Computed values

amorphous In<sub>18.3</sub>Zn<sub>13</sub>Sn<sub>9.4</sub>O<sub>59.3</sub> by r2SCAN (remark: a learned potential made the glass) -> dielectric constant κ (static) 15.1
amorphous Al<sub>25.6</sub>Hf<sub>9.7</sub>Mg<sub>3.5</sub>O<sub>61.2</sub> by r2SCAN (remark: a learned potential made the glass) -> dielectric constant κ (static) 11.5
amorphous Hf<sub>20.9</sub>La<sub>9</sub>Sr<sub>7.5</sub>O<sub>62.7</sub> by r2SCAN (remark: a learned potential made the glass) -> dielectric constant κ (static) 19.0
amorphous Si–B–O–N (28.1 at.% Si, 13.2 at.% B, 24.1 at.% O and 34.6 at.% N) by r2SCAN (remark: a learned potential made the glass) -> dielectric constant κ (static) 5.83
amorphous Hf–Zr–Y–O–N (15.6 at.% Hf, 12.4 at.% Zr, 7.4 at.% Y, 59.4 at.% O and 5.2 at.% N) by r2SCAN (remark: a learned potential made the glass) -> dielectric constant κ (static) 21.8
amorphous Si–Ca–Y–O–N (20.7 at.% Si, 13.2 at.% Ca, 7.4 at.% Y, 44.6 at.% O and 14.1 at.% N) by r2SCAN (remark: a learned potential made the glass) -> dielectric constant κ (static) 11.9
amorphous Ta<sub>17.2</sub>Al<sub>11.3</sub>Ba<sub>5.8</sub>O<sub>65.7</sub> by r2SCAN (remark: a learned potential made the glass) -> dielectric constant κ (static) 12.9
amorphous Zn<sub>24.2</sub>In<sub>20.6</sub>O<sub>55.2</sub> by r2SCAN (remark: a learned potential made the glass) -> dielectric constant κ (static) 14.1
amorphous Si<sub>21.5</sub>Al<sub>11.3</sub>Ca<sub>3.6</sub>O<sub>63.6</sub> by r2SCAN (remark: a learned potential made the glass) -> dielectric constant κ (static) 5.42
amorphous Al44B25Li24Si7 oxide by r2SCAN (remark: a learned potential made the glass) -> dielectric constant κ (static) 6.46
amorphous La<sub>14.7</sub>Si<sub>8.9</sub>Ti<sub>8.9</sub>Zr<sub>3.2</sub>O<sub>64.2</sub> by r2SCAN (remark: a learned potential made the glass) -> dielectric constant κ (static) 18.6
amorphous GeSbSe (atomic ratio Ge:Sb:Se = 28:18:54) by r2SCAN (remark: a learned potential made the glass) -> dielectric constant κ (static) 21.5
amorphous B<sub>15.6</sub>Al<sub>10.4</sub>Ge<sub>8.2</sub>P<sub>3</sub>O<sub>62.8</sub> by r2SCAN (remark: a learned potential made the glass) -> dielectric constant κ (static) 5.40
amorphous Sn45Si29Ga26 oxide by r2SCAN (remark: a learned potential made the glass) -> dielectric constant κ (static) 9.72
amorphous Ba<sub>13.6</sub>Zr<sub>12.9</sub>Hf<sub>11.4</sub>O<sub>62.1</sub> by r2SCAN (remark: a learned potential made the glass) -> dielectric constant κ (static) 17.0
amorphous Hf<sub>29.6</sub>Mg<sub>3.5</sub>La<sub>1.7</sub>O<sub>65.2</sub> by r2SCAN (remark: a learned potential made the glass) -> dielectric constant κ (static) 19.4
amorphous Si<sub>27</sub>Ti<sub>6.3</sub>O<sub>66.7</sub> by r2SCAN (remark: a learned potential made the glass) -> dielectric constant κ (static) 5.09
amorphous Zn54Mg27Al19 oxide by r2SCAN (remark: a learned potential made the glass) -> dielectric constant κ (static) 10.9
amorphous Zn<sub>31.5</sub>Ga<sub>14.8</sub>O<sub>53.7</sub> by r2SCAN (remark: a learned potential made the glass) -> dielectric constant κ (static) 12.2
amorphous Zn52Ga48 oxide by r2SCAN (remark: a learned potential made the glass) -> dielectric constant κ (static) 12.6
amorphous In<sub>29.2</sub>Ga<sub>6.6</sub>Zn<sub>5.3</sub>O<sub>58.9</sub> by r2SCAN (remark: a learned potential made the glass) -> dielectric constant κ (static) 15.5
amorphous Zn<sub>21</sub>Sn<sub>12.9</sub>Ge<sub>6.5</sub>O<sub>59.7</sub> by r2SCAN (remark: a learned potential made the glass) -> dielectric constant κ (static) 13.2
amorphous Al–B–O–N (22.2 at.% Al, 21.4 at.% B, 38.3 at.% O and 18 at.% N) by r2SCAN (remark: a learned potential made the glass) -> dielectric constant κ (static) 7.02
amorphous Zr<sub>18.4</sub>La<sub>8</sub>Hf<sub>4.2</sub>Ti<sub>4.2</sub>O<sub>65.3</sub> by r2SCAN (remark: a learned potential made the glass) -> dielectric constant κ (static) 24.0